Computed values

| crystal | case | method | remark | C_Q(¹⁷O) [MHz] |
|---|---|---|---|---|
| amorphous indium zinc oxide with an atomic In:Zn ratio of 1:3 | O atom (bonded to 4 Zn; 3.87 Å from the defect) at interstitial H (charge +1; as a hydroxyl; nearest metals Zn at 2.4 Å, Zn at 2.4 Å, Zn at 2.6 Å, In at 2.6 Å and In at 2.9 Å) | LAK on r²SCAN geometries | such values missed their lab check; a learned potential made the glass; the sign means little, as η is near 1 | 2.47 |